ordered Mg0.5Zn0.5O in R-3m, R-3m ordered phase, 38% dissimilar pairs
functional: revTPSS
remark: doubtful: it includes the strain energy of another functional's geometry
energy measured from that of the R-3m ordering with an unlike-pair fraction of 25%: -0.573 meV per atom